Calculated properties

1. Ba₂UMnO₆ (Fm-3m), substitutional Ta impurity at the U site (Ta_U), substitution level 1/4: DFT (r2SCAN) net spin magnetisation per cell 19 Bohr magnetons, highest spin moment of any atom 4.239 Bohr magnetons
2. Ru₃Ge₇ (Im-3m), neutral Ge-site vacancy (V_Ge) (7-fold site), 40 atoms/cell: DFT (r2SCAN) density of electronic states g(E) within roughly 0.4 eV on either side of the Fermi level 0.376 states/eV per atom
3. CsRbCaCl₄ (I4mm): GAM (remark: doubtful: it includes the strain energy of another functional's geometry) enthalpy of formation -2.13 eV per atom
4. Cd₂Zn₅S₆Te (R3m), neutral Zn-site vacancy (V_Zn) (site 2 of 5), 42 atoms/cell: DFT-PBEsol (remark: doubtful: the moment doesn't fit the electron count, so bands are partly filled on this k-mesh) net spin magnetisation per cell 0.807 Bohr magnetons, highest spin moment of any atom 0.127 Bohr magnetons